Calculated properties

Calculations on the (100) surface of GaAl2Sb2As (space group Imm2) (8.6 Å film) with r2SCAN yield a mean NN distance of 2.515 Å, a height difference between the highest and lowest nuclei in the film of 7.063 Å and a minimum distance between any two atoms of 2.420 Å.
In the lab, CdSiAs2 (I-42d) shows a formation enthalpy of -74.5 kJ/mol. With PBEsol, we obtain for chalcopyrite CdSiAs2 (space group I-42d) a formation energy of -0.1 eV/atom.